DFT results

Task: estimate the r2SCAN+rVV10 result for a rearranged form of amorphous Al2O3 with OH, after adsorbing 1.8 HF per nm² (1.11 nm² cell) (remark: a rebuilt layer, which a real surface needn't reach; one patch of a glass that a learned potential made).
Answer: ⟨q_Bader⟩ before modification, surface Al sites taking up 1 added F 2.58 e, mean net atomic charge (Bader) after modification, surface Al with 1 added F neighbors 2.60 e, avg. Al-O back bond length, surface before modification, intact bonds, surface Al with 1 added F 1.855 Å and avg. Al-O back bond length, modified surface, intact bonds, surface Al with 1 added F 1.855 Å

Task: estimate the r2SCAN+rVV10 result for the InP(110) surface carrying 1.4 adsorbed iodine atoms per nm², with no adsorbates beforehand (A = 1.47 nm² per surface cell).
Answer: ⟨q_Bader⟩ before modification, surface In sites taking up 1 added I 0.87 e, mean net atomic charge (Bader) after modification, surface In with 1 added I neighbors 1.00 e, avg. In-P back bond length, surface before modification, intact bonds, surface In with 1 added I 2.512 Å and avg. In-P back bond length, modified surface, intact bonds, surface In with 1 added I 2.581 Å

Q: What does r2SCAN+rVV10 give for AlN(0001), with OH on three in four of the top Al atoms and H2O on the rest, after adsorbing 8.0 HCl per nm² (1.00 nm² cell) (remark: a rebuilt layer, which a real surface needn't reach; the polar slab has an unscreened field; the starting surface has a lower form)?
A: The mean Bader charge of lifted surface O bonded to 1 H from the added atoms, before modification is -1.42 e and the mean Bader charge after the modification, lifted surface O bonded to 1 H of the added atoms is -1.28 e.

Q: What does r2SCAN+rVV10 give for initially bare tetragonal SrTiO3(001), TiO2-ended, after adsorbing 14.9 HF per nm² (1.21 nm² cell) (remark: a rebuilt layer, which a real surface needn't reach)?
A: The ⟨q_Bader⟩ before modification, surface Sr sites taking up 1 added F is 1.62 e, the mean net atomic charge (Bader) after modification, surface Sr with 1 added F neighbors is 1.63 e, the avg. Sr-O back bond length, surface before modification, intact bonds, surface Sr with 1 added F is 2.692 Å and the avg. Sr-O back bond length, modified surface, intact bonds, surface Sr with 1 added F is 2.830 Å.